Computed values

Crystal  Space group  System  Method  Remark  Result  observed
hexagonal ZrAuAl  P-6m2, No. 187  -  PET-OMAD-S (machine-learned potential)  -  ΔE_f -0.65 eV per atom  -
Ti3WZn2  P4/mmm  on the lattice of Ti3WAl2  HSE06  -  electronic DOS in a window of about ±0.2 eV centered on the Fermi energy 0.586 states/eV per atom  -
hexagonal Be5Hf  P6/mmm, No. 191  -  rMS-RPBEl  -  ΔE_f -0.22 eV per atom  -
B20 RhSi  P213  -  HSE06  -  calculated bandgap 0.00 eV  -
tetragonal Ba2GaO3Cl  P4/nmm, No. 129  -  PBEsol  -  ΔE_f -2.49 eV per atom  -
monoclinic TaV2N  C2/m, No. 12  -  rev-vdW-DF2  -  electronic DOS in a window of about ±0.2 eV centered on the Fermi energy 0.608 states/eV per atom; mean carrier speed at the Fermi energy 3.124 10⁵ m/s  -
orthorhombic MgGeAs2 (magnesium germanium arsenide)  Pna21, No. 33  -  PBEsol  -  volume 24.7 Å³ per atom  -
orthorhombic CsAuPbTe2  Cmme, No. 67  same cell size and shape as CsAuCdTe2  sX-LDA  -  calculated bandgap 0.38 eV  -
Cd3SeSTe  C2221  -  revPBE0  -  B_0 46 GPa  -
tetragonal Fr2MoOCl5  I4mm, No. 107  -  PBEsol  without LO-TO splitting  maximum zone-center phonon frequency (no LO-TO splitting) 951 cm⁻¹  -
CdZn7Te8  P3m1  -  PBEsol  -  volume 28.7 Å³ per atom  -
orthorhombic B2Al2N3As  Pmm2, No. 25  -  optB88-vdW  -  calculated bandgap 0.00 eV  -
monoclinic Mg2CdO3  C2/c, No. 15  -  PBEsol  -  lowest optical phonon frequency at Γ (imaginary shown as negative) 129.8 cm⁻¹; isotropic average of the lattice thermal conductivity tensor at 300 K 5.064 W m-1 K-1; Tr(κ_L)/3 at 300 K with zero isotopic mass variance 5.109 W m-1 K-1  -
trigonal SnPtS2Te2  P3m1, No. 156  under biaxial strain of -1% in the (0001) plane  LDA  -  electronic DOS in a window of about ±0.2 eV centered on the Fermi energy 0.257 states/eV per atom  -
V  Pm-3n  -  HISS  -  calculated bandgap 0.00 eV  V (phase not stated): band gap = 0 eV (metallic, no gap)
KAuO2  C2/m  -  PBEsol+D3(BJ)  -  electron effective mass 0.86 mₑ  -